Q: What does r2SCAN+rVV10 give for monoclinic PdPb2Cl6 (P21/c)?
A: The √⟨u²⟩ per Cartesian component for Pb at 0 K is 0.042 angstrom, the √⟨u²⟩ per Cartesian component for Pd at 0 K is 0.042 angstrom and the √⟨u²⟩ per Cartesian component for Cl at 0 K is 0.063 angstrom.

Q: What does r2SCAN+U give for monoclinic WAlO4 (P21/c)?
A: The NN Al–O separation is 1.91 angstrom and the NN W–O separation is 1.93 angstrom.